Formula  Case  Method  Remark  G_rel of the reactant complex (RC) at 25 °C, with the infinitely separated reactants set to zero [kJ/mol]  Gibbs free energy of the first transition state (Ge-F bond formation) relative to the separated reactants at 25 °C [kJ/mol]  Gibbs energy of the addition intermediate at 25 °C measured from the isolated reactants [kJ/mol]  Free energy of the product complex with respect to the isolated reactants at 25 °C [kJ/mol]
the aqueous cleavage of the Ge-O bond of Ge(OH)3-OGe(OH)3 (a cluster model of GeO2) by HF2⁻  no further explicit waters, etchant at 1 mol/L, associative path  PBE0-D3(BJ)/SMD//B3LYP-D4  this method missed its lab check; with so few waters the separated reactants lie too high, so the etchant seems too reactive  -18.9  2.5  -9.8  -33.1